Q: What does r2SCAN+D3(BJ) give for Cs1 F4 Na1 Rb2 [Imm2, no. 44]?
A: The atomic volume is 21.2 Å3/atom.

Task: estimate the SevenNet-l3i5 (machine-learned potential) result for B4 Ta1 [P6<sub>3</sub>/mmc, no. 194].
Answer: lowest zone-centre optic mode frequency (negative when imaginary) 70.41 cm-1